r2SCAN+rVV10 run on vacancy-compensated La-doped Hf0.5Zr0.5O2 in the antipolar Pbca structure, 6.25% La on cation sites, 1.56% V_O on O sites, clamped to the polar phase's (111) plane at +3% biaxial strain, in its own lowest orientation, one quasi-random Hf15Zr15La2O63 cell finished: mean Bader charge of La = 2.16 e, mean Bader charge of Hf = 2.73 e, mean Bader charge of Zr = 2.68 e, mean Bader charge of O = -1.36 e
r2SCAN+rVV10 run on 6.25 cat.% La-doped monoclinic (P21/c) ZrO2 with charge-compensating vacancies on 1.56% of the oxygen sites and the dopants filling consecutive cation planes perpendicular to the c axis of the polar phase, stress-free, Zr30La2O63 cell finished: mean Bader charge of La = 2.09 e, mean Bader charge of Zr = 2.68 e, mean Bader charge of O = -1.34 e